According to G0W0@r2SCAN + r2SCAN relaxation energies, a Mg atom occupying a Sn lattice site in tetragonal O4SnZn2 (P4122) (remark: the host's gap may be too narrow; the carriers probably lie mostly on the host's atoms; not converged with the cell's size; not checked against measurements) has a charge-state transition level (-2/-1) referenced to the VBM of 1.43 eV. At the HSE06 (relaxed in HSE06) + transition-state theory with r2SCAN prefactors level, interstitial H in amorphous Sn-Zn oxide (Sn:Zn = 2:1) (mean over sites) (remark: a learned potential made the glass; not checked against measurements) shows a log10(rate/s⁻¹) at T = 100 °C, Grotthuss-type proton hop from O to O with the lowest barrier, charge +1 of 5.7, a log10(rate/s⁻¹) at T = 250 °C, Grotthuss-type proton hop from O to O with the lowest barrier, charge +1 of 7.8 and a log10(rate/s⁻¹) at T = 400 °C, Grotthuss-type proton hop from O to O with the lowest barrier, charge +1 of 9.0. At the optB86b-vdW on r2SCAN geometries level, Ni on C's site in V2AlC (P63/mmc) (remark: not checked against measurements) shows a dissolution energy of Ni with bulk Ni and diamond as reference states of 4.63 eV. At the RPBE on r2SCAN+rVV10 geometries level, Sc single atom + V_S(top) in free-standing 1T-TiS2 monolayer (remark: the same calculation in r2SCAN+rVV10 missed its lab check; a lower state that displaces an atom of the sheet isn't counted) shows an E_sheet + E_free atom − E_sheet+atom at the most stable site of 5.12 eV and a most favorable site energy, adatom on the perfect sheet as reference of 0.42 eV. According to r2SCAN on HSE06 geometries, Mg on Si's site next to Si on N's site in β-Si3N4 (P63/m) (charge 0, spin 1/2, on the N site with 3 Si at a mean 1.73 Å, about Cs symmetry, nucleus: N with 3 Si at 1.72 to 1.76 Å, 1.76 Å from the atom with the most spin, mean of 2 alike) has an e²Qq/h (¹⁴N) of -2.07 MHz and a spin density integrated over the atom's Voronoi cell of 0.049 electrons. According to r2SCAN+rVV10, V-doped rutile TiO2 (4 V on Ti sites and 1 Ti vacancy per 16 formula units) (space group C2, lowest-energy configuration sampled, fully relaxed at zero pressure, a ≤ b in the parent rutile frame) (remark: not checked against measurements; functionals disagree on how polar it is; undoped rutile TiO2 comes out much too soft; includes local shifts around the defects) has a mean Ti polar displacement ⟨u_a⟩ of 0.013 angstrom, a mean Ti polar displacement along the b axis of 0.013 angstrom and a c component of the average Ti polar displacement of 0.000 angstrom. At the HSE06 level, Co on Si's site in Si2N2O (Cmc21) (net spin 5 μB at charge 0 and 4 μB at charge -1) shows a mass-weighted structural difference ΔQ = (Σ m_i ΔR_i²)^½ between charge states 0 and -1 of 1.19 amu^½ Å and a maximum displacement of any atom between the q = 0 and q = -1 geometries of 0.14 angstrom. At the r2SCAN+rVV10 level, phenol adsorbed on bare monoclinic ZrO2(-111) (not dissociated, surface concentration 0.75E14 cm-2) (remark: at best metastable, as a reacted form is lower in r2SCAN+rVV10) shows a shortest interfacial O-Zr bond, adsorbate O to substrate Zr of 2.48 angstrom, a d_min(H···O) of O-H···O hydrogen bonds, adsorbate H to acceptor of 1.66 angstrom and a largest Δd(O-H) on adsorption of 0.056 angstrom. At the r2SCAN+rVV10 level, the etch step (*Ge)2(*GeCl)SiCl + Cl(g) → (*Ge)(*GeCl)SiCl2 + *Ge• (Cl• breaking the Si-Ge back bond, from the Si side; Ge in place of three of the site's Si neighbours) on Si(100)-(2×1) passivated with one Cl per dimer atom (two per dimer) (A = 1.18 nm² per surface cell) (remark: its electronic state is in doubt; the saddle covers only part of the step; the saddle may be that of another motion; without the halogen atom's spin-orbit coupling) shows a ΔZPE of the transition state relative to the separated reactants of 0.01 eV. At the r2SCAN ΔSCF level, an O atom (bonded to 1 Ti at 1.95 Å and 2 Zr at 1.99 to 2.49 Å; 2.8 Å from the defect's centre; 2.0 Å into the monoclinic ZrO2(010) from the electrode's outer plane) at F on N's site (in the electrode's outer plane) in a stack of monoclinic ZrO2(010) between TiN(001) electrodes with 5.5 more O per nm² (remark: atoms' shifts narrowly missed their lab check; one small model of the interface; the oxide's binding energies are probably too high) shows an O 1s BE (vs. E_F, calibrated to one measured line) of 529.65 eV. At the PBEsol on HSE06 geometries level, C on O's site next to Lu on Hf's site in monoclinic HfO2 (P21/c) (charge +2, spin 1/2, on the O site with 3 Hf at a mean 2.08 Å, about C1 symmetry, nucleus: Hf with 6 O at 2.06 to 2.22 Å and 1 C at 2.30 Å, 2.3 Å from the atom with the most spin) (remark: the isotropic part lacks core polarization) shows a ¹⁷⁷Hf isotropic hyperfine parameter a_iso of 32.1 MHz and a ¹⁷⁷Hf dipolar HFC A_dip (A∥ = A_iso + 2A_dip) of 11.1 MHz. According to HSE06-D3(BJ)//r2SCAN+rVV10, the reaction GeH4(g) + NH2* → NH(GeH3)* + H2(g) (exchange with a surface group; the two bonds swap partners) at a surface In atom on InN(0001) surface with spectator H adatoms away from the reaction site (75% H coverage of the top-layer atoms, H bonded to a neighbouring In, lateral cell area 1.30 nm²) (remark: not checked against measurements; a lower path may exist; the saddle may be that of another motion; the surface rearranged as it relaxed) has an E_a (relative to an intermediate) of 1.47 eV, a transition state energy with respect to the isolated reactants of 0.44 eV and a reverse barrier from an intermediate of 1.13 eV. At the RPBE on r2SCAN geometries level, an In interstitial defect in trigonal NV2 (P-31m) (remark: not checked against measurements) shows a dissolution energy of In, referenced to bulk In of 7.50 eV. According to TASK on r2SCAN geometries, AlP (F-43m) with Ge on 6.25% of the Al sites (1.5×10²¹ cm⁻³) (periodic array of neutral dopants, at the undoped r2SCAN lattice, no spin-orbit coupling) (remark: not checked against measurements; its carriers are neither clearly free nor bound) has a Ge share of the CB edge of 6.7 % and a conduction band edge spin splitting (minority minus majority) of 0.080 eV. At the LAK on r2SCAN geometries level, an O atom (bonded to 1 In and 3 Zn; 3.19 Å from the defect) at an O vacancy holding one H (charge +1; as H on metal; the missing O was bonded to 1 In and 3 Zn; nearest metals Zn at 1.9 Å, Zn at 2.0 Å, In at 2.3 Å, Zn at 2.6 Å and Zn at 3.4 Å) in amorphous In-Zn oxide (In:Zn = 1:2) (remark: such values missed their lab check; a learned potential made the glass) shows an oxygen-17 quadrupolar coupling C_Q of 3.71 MHz. According to DD-RSH-CAM, an Au interstitial defect in cubic La2O3 (Ia-3) (remark: a lower state may be missing; spin-orbit coupling matters here, and is left out; the carriers may be the host's own; less sure for a partly filled d or f shell; r2SCAN misplaces the host's 4f levels; the host's gap may be too wide; this method missed its lab check) has a charge-state transition level (+1/+3) referenced to the VBM of 2.07 eV and a charge-state transition level (+1/+3) under the CBM of 4.15 eV. At the r2SCAN+rVV10 level, the band of the antisymmetric C-H stretch of CH3 bonded to two Rh (one mode per cell) at the reacting site before the step Me* + H* → CH4 (earlier: CH4 dissociates at a bond to H) on clean (111) surface of rhodium (A_cell = 1.0 nm²) (remark: not checked against measurements) shows an IR intensity per cell with the field normal to the surface of 0.0 km/mol. At the r2SCAN level, Sr,W-codoped polar orthorhombic Hf0.5Zr0.5O2 (Pca2₁) with 3.12% Sr and 3.12% W on the cation sites (stress-free, one Hf15Zr15SrWO64 SQS, monodomain, 1 = long axis, 3 = polarization direction with fluorite as the nonpolar reference) (remark: not checked against measurements) shows an elastic stiffness coefficient c11 (Voigt notation) of 301 GPa, an elastic stiffness coefficient c22 (Voigt notation) of 379 GPa, an elastic stiffness coefficient c33 (Voigt notation) of 368 GPa, an elastic stiffness coefficient c23 (Voigt notation) of 122 GPa, an elastic stiffness coefficient c13 (Voigt notation) of 85 GPa and an elastic stiffness coefficient c12 (Voigt notation) of 116 GPa. At the r2SCAN+rVV10 level, the reaction Si-CH3 + H2S → Si-SH + CH4 of one molecule with one Si-CH3 bond in organosilicate glass (SiCOH) with one methyl group to three Si (modelled as Si30C10O55H30) (at one 1.84 Å bond picked as typical, with the attacked Si bonded to 3 O and 1 C, and the leaving C to 3 H and 1 Si at angles of 107°, 113° and 114° to the bond) (remark: the glass is a bond-switching model) shows a zero-point correction ΔE_ZPE for the intact molecule adjacent to the bond before reaction (vs. isolated molecule and pristine glass) of 0.04 eV, a ΔE_ZPE at the TS (vs. free gas + empty glass) of 0.02 eV and a zero-point contribution to the reaction energy (referenced to the isolated molecule and the empty glass, by-product in the gas phase) of 0.07 eV. According to r2SCAN, an In atom (bonded to 6 O; 3.36 Å from the defect) at interstitial H (charge +1; as a hydroxyl; nearest metals Ga at 2.4 Å, Ga at 2.4 Å, Ga at 3.0 Å, Ga at 3.1 Å and In at 3.4 Å) in amorphous In-Ga mixed oxide with a molar In-to-Ga ratio of 1:2 (remark: such values missed their lab check, which had only other elements; a learned potential made the glass) has a QCC C_Q for In-115 of 194 MHz and a η_Q of 0.44. At the PBEsol level, the band of the symmetric C-H stretch of CH2 bonded to C and Ru (2 modes per cell) at the reacting site after the step Ru(dmbd)(CO)3 → Ru(dmbd)(CO)2* + CO (dmbd = 2,3-dimethylbutadiene) on hydroxyl-covered (0001) face of alpha-Al2O3 with 15.3 bridged OH groups/nm² (A_cell = 1.4 nm²) (remark: not checked against measurements; the product may have lower forms) shows an IR intensity per cell with the field normal to the surface of 1.4 km/mol. At the RPBE level, cubic AlAs (F-43m) ([110] compression with full transverse and shear relaxation) (remark: past the first instability in r2SCAN) shows a σ_true (compression positive) at compressive strain ε = 20% of 20.3 GPa. According to HSE06, a N atom occupying an O lattice site in rhombohedral AlLaO3 (total magnetization (μB): 1 for q = 0, 0 for q = -1) (remark: such energies were too low in their lab check) has an E_em for electron capture at q = 0 (vertical, if radiative) of 2.44 eV, a vertical electron photoionization energy of the defect in charge state -1 of 4.54 eV, an E_em^vert (h⁺ capture, initial q = -1) of 0.93 eV and a vertical valence-band-to-defect transition energy, initial charge 0 of 3.03 eV. At the harmonic transition-state theory on rev-vdW-DF2 level, H elimination from adsorbed Rh(CH2CHCH2)(CO)2 to adsorbed Rh(CH2CHCH)(CO)2 on Si-terminated RhSi(011) (MnP-type, lattice axes b < a < c) carrying 7.6 Cl/nm² (lateral cell area: 1.58 nm²) (remark: this method missed its lab check on clean surfaces' barriers; the layer rearranges into a higher form than its reference, and a lower one may exist; the barrier may be too low, as DFT didn't follow the whole path; may be too fast, as any rise to the separated fragments isn't counted) shows a log10(k_f/s⁻¹) at 200 °C of 4.4, a log10(k_f/s⁻¹) at 300 °C of 6.1, a log10(k_f/s⁻¹) at 400 °C of 7.3 and a log10(s_r) at 300 °C, with s_r the reactive sticking coefficient without blocking by the layer of -4.5.